According to PET-OMat-S (machine-learned potential), Sr2HgP2 (I4/mmm) has a volume per atom of 32 Å³/atom. At the PET-MAD-S 1.6+D3(BJ) (machine-learned potential) level, ordered In1.5Ga0.5NAs (Cm, no. 8) (ε_biax = -1% in the (010) plane) shows a volume per atom of 19 Å³/atom.